Calculated properties

La2Pd2Pb in P4/mbm | r2SCAN | Bader partial charge averaged over La sites 1.46 e | Bader partial charge averaged over Pd sites -1.11 e | Bader partial charge averaged over Pb sites -0.71 e
hexagonal Nb3NiAl3Ge2 in P-62m | r2SCAN | electron occupation of the 4s subshell per germanium atom 1.1 | centre of gravity of the occupied Ge 4s states with respect to the Fermi energy -10.30 eV | electron occupation of the 4p subshell per germanium atom 2.8 | centre of gravity of the occupied Ge 4p states with respect to the Fermi energy -4.36 eV
CsLaSe4 in P4/nbm | HSE06 | calculated bandgap energy 1.6 eV
orthorhombic Ag3SbTe4 in Pmn21 | r2SCAN+rVV10 | NN Ag–Te separation 2.74 Å | NN Sb–Te separation 2.76 Å
orthorhombic Sr2Ag3 in Immm | r2SCAN | interband imaginary permittivity ε″ at 3 eV 3.6 | interband imaginary permittivity ε″ at 5 eV 3.0
orthorhombic Ba2MgSnS5 in Cmc21 | r2SCAN+rVV10 | V/N 26 Å³ per atom
orthorhombic RuBr2Cl2 in Cmmm | r2SCAN+rVV10 shifted to the HSE06 gap | calculated absorption onset energy minus bandgap 0.23 eV | optical absorption edge at 10 μm⁻¹ (direct transitions only) 2.49 eV | α at 589 nm (direct transitions only) 2.1 per μm | photovoltaic efficiency limit of a 0.5 μm film from direct optical transitions 18.4 %
monoclinic C13H8Cu2N3O4 in Cc | HSE06 | largest unsigned sphere-projected magnetic moment among copper sites 0.74 μ_B